Computed values

compound  case  theory  remark  onset of the O K-edge absorption (where the cross-section reaches 0.25 Mb) [eV]  centroid of the O K-edge absorption (over 528 to 548 eV) [eV]  peak energy of the O K-edge absorption (1st of 2 peaks) [eV]  peak energy of the O K-edge absorption (2nd of 2 peaks) [eV]
amorphous InGaZnO4 of low density (5.24 g/cm³)  O atom (of a hydroxyl; neighbours Ga at 1.94 Å (which has 4 O), Zn at 2.11 Å (4 O), In at 2.24 Å (6 O); H at 0.974 Å; 0.97 Å from the defect) at interstitial H (charge +1; as a hydroxyl; nearest metals Ga at 2.3 Å, Zn at 2.6 Å, In at 2.6 Å, Zn at 3.1 Å and Zn at 3.4 Å), 1 eV broadening, energy scale calibrated to ZnO's measured peak  r2SCAN with half a core hole  such values missed their lab check; a learned potential made the glass  534.84  540.34  538.2  542.4